With SevenNet-l3i5 (machine-learned potential), we obtain for the (11-20) 2H-SiC surface [P63mc, no. 186] (H-terminated 6.2 Å slab) a surface energy relative to the bulk and H2 molecules of -0.080 J/m².

With PET-MAD-S 1.6 (machine-learned potential), we obtain for the (0001) surface of SiGe [P-6m2] (6.5 Å film, hydrogen-capped) a surface energy relative to the bulk and H2 molecules of 0.343 J/m².

Calculations on the (001) diamond-cubic Ge surface [Fd-3m, no. 227] (H-terminated 8.6 Å slab) with RPBE (remark: doubtful: it includes the strain energy of another functional's geometry) yield a surface energy relative to the bulk and H2 molecules of 0.691 J/m².

Calculations on the (110) zinc-blende Sn0.5Ge0.5 surface (H-terminated 10.8 Å slab) with DFT-PBE yield a surface energy relative to the bulk and H2 molecules of 0.322 J/m².

Calculations on the (110) cubic ordered Si0.5Sn0.5 surface [F-43m, no. 216] (H-terminated 10.6 Å slab) with DFT-PBE (remark: doubtful: it includes the strain energy of another functional's geometry) yield a surface energy relative to the bulk and H2 molecules of 0.293 J/m².

Calculations on the (111) diamond cubic Si surface [Fd-3m, no. 227] (H-terminated 15.8 Å slab) with TPSS (remark: doubtful: it includes the strain energy of another functional's geometry) yield a surface energy relative to the bulk and H2 molecules of 0.036 J/m².

Calculations on the (110) face of cubic diamond (C) (H-terminated 5.0 Å slab) with MACE-MPA-0 (machine-learned potential) yield a surface energy relative to the bulk and H2 molecules of -1.478 J/m².

Calculations on the (111) surface of alpha-Sn [Fd-3m] (7.6 Å film, hydrogen-capped) with DFT-r2SCAN yield a surface energy relative to the bulk and H2 molecules of 0.402 J/m².

With DFT-PBEsol, we obtain for the (11-20) rhombohedral ordered Ge0.75Si0.25 surface [R3m, no. 160] (H-terminated 4.0 Å slab) a surface energy relative to the bulk and H2 molecules of 0.299 J/m².

With DFT (LDA), we obtain for the (001) monoclinic ordered Sn0.25Si0.25Ge0.5 surface [C2/m, no. 12] (H-terminated 14.2 Å slab) (remark: doubtful: it includes the strain energy of another functional's geometry) a surface energy relative to the bulk and H2 molecules of 0.412 J/m².

With PET-OMAD-S (machine-learned potential), we obtain for the (010) orthorhombic SnGe5 surface [Imm2, no. 44] (H-terminated 12.4 Å slab) a surface energy relative to the bulk and H2 molecules of 0.327 J/m².

With PET-MAD-S 1.6 (machine-learned potential), we obtain for the (100) orthorhombic SnSi2 surface [Imma, no. 74] (H-terminated 8.1 Å slab) a surface energy relative to the bulk and H2 molecules of 0.248 J/m².